Simulation summary

1. Sr₂SnF₈ (C2/m, monoclinic): SevenNet-0 (machine-learned potential) (remark: without LO-TO splitting) highest phonon wavenumber at q = 0 (without LO–TO splitting) 570 cm-1
2. Rb3P (P63/mmc): BLYP (remark: without LO-TO splitting) highest phonon wavenumber at q = 0 (without LO–TO splitting) 156 cm-1
3. BaZnGe (P6₃/mmc, hexagonal): PET-MAD-S 1.6 (machine-learned potential) (remark: without LO-TO splitting) highest phonon wavenumber at q = 0 (without LO–TO splitting) 192 cm-1
4. Cu2MnSiSe4 (I-42m), -0.8% biaxial strain in the (001) plane: HSE06 (remark: without LO-TO splitting) highest phonon wavenumber at q = 0 (without LO–TO splitting) 422 cm-1